At the r²SCAN with HSE06 band edges level, Cl_{O} in inverse spinel Zn₂SnO₄ (P4₁22) (8d Wyckoff position, first shell of 3 Zn and 1 Sn at a mean distance of 2.04 Å, in the growth environment that most favours this defect, chlorine and oxygen chemical potentials of -1.83 and -2.81 eV referenced to the elements) (remark: not converged with the cell's size; not checked against measurements) shows an E_form at the VBM (q = +1) of -1.65 eV and an E_form (EF at midgap) of -0.01 eV.
At the r²SCAN with HSE06 band edges level, Nᵢ in diamond-cubic Ge (optimal growth conditions for doping, N at -1.03 eV on a chemical-potential scale where the pure element is 0) (remark: an unsure finite-size correction; a lower state may be missing; not checked against measurements) shows an E_form at the VBM (q = -1) of 4.08 eV and an E_form (EF at midgap) of 3.70 eV.
At the r²SCAN with HSE06 band edges level, Pᵢ in c-BN (optimal growth conditions for doping, P at 0 eV on a chemical-potential scale where the pure element is 0) (remark: a lower state may be missing; an unsure finite-size correction; the guest may have taken a host atom's site; not checked against measurements) shows an E_form at the VBM (q = +3) of 8.01 eV.
At the r²SCAN with HSE06 band edges level, Asᵢ in ordered Hf₀.₅Zr₀.₅O₂ (P2₁) (chemically ordered alloy, growth conditions giving the lowest formation energy, Δμ(As) = 0 eV with respect to elemental As) (remark: a lower state may be missing; an unsure finite-size correction; not checked against measurements) shows an E_form at the VBM (q = +5) of -6.25 eV and an E_form at the VBM (q = +4) of -3.44 eV.
At the r²SCAN with HSE06 band edges level, Hf_{Dy} in cubic Dy₂O₃ (Wyckoff 8a site with 6 O neighbours, mean distance 2.28 Å, under the most favourable growth conditions, Δμ_Hf = -0.04 eV and Δμ_Dy = -0.77 eV relative to the elemental phases) (remark: a lower state may be missing; the guest's 4f shell is frozen; not checked against measurements) shows an E_form at the VBM (q = +1) of -4.44 eV, an E_form at the VBM (q = -1) of 6.29 eV and an E_form (EF at midgap) of -1.72 eV.
At the r²SCAN with HSE06 band edges level, Taᵢ in β-Si₃N₄ (optimal growth conditions for doping, Ta at -0.8 eV on a chemical-potential scale where the pure element is 0) (remark: a lower state may be missing; the defect may not keep this charge in a larger cell; an unsure finite-size correction; not checked against measurements) shows an E_form at the VBM (q = +5) of 1.02 eV.
At the r²SCAN with HSE06 band edges level, interstitial N in 3C-SiC (F-43m) (in the growth that favours it most, with chemical potentials relative to the elements of -1.79 eV for N) (remark: a lower state may be missing; not checked against measurements) shows an E_form at the VBM (q = +2) of 4.31 eV, an E_form at the VBM (q = +1) of 4.85 eV, an E_form at the VBM (q = 0) of 6.10 eV, an E_form at the VBM (q = -1) of 8.46 eV and an E_form (EF at midgap) of 5.96 eV.
According to r²SCAN with HSE06 band edges, As_{Ge} in ordered Ge₀.₂₅Si₀.₇₅ (P-4m2) (ordered alloy, at the chemical-potential limit that minimizes the defect formation energy, μ_As = -0.24 eV and μ_Ge = 0 eV referenced to the elements) (remark: not checked against measurements) has an E_form at the VBM (q = +1) of -0.13 eV, an E_form at the VBM (q = 0) of 0.76 eV and an E_form (EF at midgap) of 0.34 eV.